r²SCAN+rVV10 predicts that the scandium niobium selenide ScNbSe₄ (P2) has an average volume per atom of 24.0 Å3/atom.

r²SCAN+rVV10 predicts that the rhodium niobium oxide RhNb₂O₇ (P4₂/mnm) has an average volume per atom of 11.7 Å3/atom.

r2SCAN gives Mn₂AsTe (P-6m2) an average volume per atom of 20.9 Å3/atom.

r²SCAN+rVV10 predicts that the magnesium carbide MgC (P-3m1) has an average volume per atom of 15.5 Å3/atom.

r²SCAN+rVV10 predicts that Rh₃SbTe₅ (Pmn2₁) has an average volume per atom of 23.5 Å3/atom.

r2SCAN predicts that the lithium lanthanum rhodium arsenide LiLa₂Rh₄As₃ (P-4m2) has an average volume per atom of 18.1 Å3/atom.

r²SCAN+U+rVV10 gives the bismuth nickel aluminum oxide BiNi₂AlO₆ (P2₁/c) an average volume per atom of 10.2 Å3/atom.

r²SCAN+rVV10 predicts that CuSc2Te2F4 (P4mm) has an average volume per atom of 20.1 Å3/atom.